Formula, Space group, Method, Magnetic moment [μB/atom]
monoclinic Y4Fe4Ga, No. 12, DFT-r2SCAN, 0.00
rhombohedral Mg2CoNpO6, No. 146, r²SCAN+U, 0.40